## GeTe₂ (1 1 0) surface [I4̄2d], 16.4 Å film
HSEsol+SOC results
computed bandgap: 0.27 eV
experiment: GeTe2 (phase not stated): optical gap 0.82 eV (film, annealed at 100 °C, partly crystallised, Tauc plot)

## MgPd₄Sn₂ (0001) surface [R3̄m], 21.7 Å film
HSE06 results
E_vac − EF: 4.36 eV

## low-pressure Mg₃BN₃, Se substitutional on B (Se_B), 25% Se
HSE06 results
computed energy gap between occupied and unoccupied states: 0.000 eV

## hexagonal Ga₂S₃, As substitutional on S (As_S) (site 1 of 3), 1 in 18
HSE03 results
computed largest gap near EF: 1.302 eV
total spin magnetic moment of the cell: 1 Bohr magnetons
maximum local spin moment: 0.376 Bohr magnetons
experiment: undoped Ga2S3 (Cc): band gap 3.2 eV

## Hf₃Nb₃CoSb₂ [P6̄2m]
LDA results
heat of formation: -0.35 eV atom⁻¹

## Pt3Ni2Au [P4/mmm], (110) surface, 3.9 Å film
LDA results
net spin moment: 0.47 μ_B/atom

## HfRuCo2B [P2/m]
PBEsol results
remark: doubtful: the average over energy may be far from the value at the Fermi level itself, and can even change the other way
density of states within about 0.4 eV of the Fermi energy: 0.507 states/eV per atom
spin polarization near the Fermi level: -24.10 %

## 2H-BaNiO3 [P63/mmc], Ga substituting for Ni, 1 in 6
r2SCAN results
energy of substitution: -0.61 eV

## CoNi₃B₄ [Pm]
rev-vdW-DF2 results
remark: doubtful: it includes the strain energy of another functional's geometry
E_mix (ref. CoB and NiB, both Pnma): 4.799 meV/atom

## WMo₂S₅Te [P3m1], Se substitutional on Te (Se_Te), 1 in 7
PBE0 results
computed largest gap near EF: 0.997 eV
computed energy gap between occupied and unoccupied states: 0.997 eV

## TiPd₂Zn [I4/mmm], vanadium substitutional on Ti, 1 in 8
r2SCAN+rVV10 results
remark: doubtful: the average over energy may be far from the value at the Fermi level itself, and can even change the other way
density of states within about 0.4 eV of the Fermi energy: 0.501 states/eV per atom

## Pt2Te [P63/mmc], (0001) surface, 13.0 Å film
mBEEF results
computed bandgap: 0.00 eV

## USeTe (1 1 0) surface [Pnma], 3.7 Å film
PBEsol results
E_vac − EF: 4.69 eV

## Cd₈S₃Se₅ [P3m1], neutral Cd vacancy defect (Vac_Cd) (site 1 of 8), 48-atom cell
PBEsol results
remark: doubtful
total spin magnetic moment of the cell: 0.482 Bohr magnetons
maximum local spin moment: 0.080 Bohr magnetons

## VPt₈ [I4/mmm]
PET-OMat-S (machine-learned potential) results
bulk modulus: 241 GPa

## 3R-WS2 [R3m]
HSEsol results
computed smallest direct gap: 2.310 eV
experiment: smallest direct gap 2.06 eV (3R, 77 K, A exciton transition energy, exciton binding not added)